First-principles data

compound, case, method, result
cubic zinc-blende Al0.75Sc0.25N with 2.08% of the cations substituted by Zn and 2.08% by Hf, "zero external stress, random alloy modelled by one Al34Sc12HfZnN48 SQS", r²SCAN+rVV10, effective coordination number around Hf 4.0; average bond length l_av of Hf 2.039 Å; effective coordination number around N 3.8; average bond length l_av of N 1.939 Å
NaCl-type Al0.67Sc0.33N with 8.33% Ca and 8.33% Hf substitution on the cation sublattice, "zero external stress, random alloy modelled by one Al24Sc16Hf4Ca4N48 SQS", r²SCAN+rVV10, effective coordination number around Hf 5.9; average bond length l_av of Hf 2.174 Å; effective coordination number around N 5.5; average bond length l_av of N 2.136 Å
"Hf0.5Zr0.5O2 in the polar orthorhombic phase (space group Pca2_1, No. 29) with uncompensated V_O on 1.56% of O sites", "coherent with the (111) plane of the polar phase at -2% biaxial strain, in its own most stable orientation, one SQS supercell (Hf16Zr16O63)", r²SCAN+rVV10, effective coordination number around Hf 6.8; average bond length l_av of Hf 2.118 Å; effective coordination number around Zr 6.6; average bond length l_av of Zr 2.129 Å; effective coordination number around O 3.4; average bond length l_av of O 2.122 Å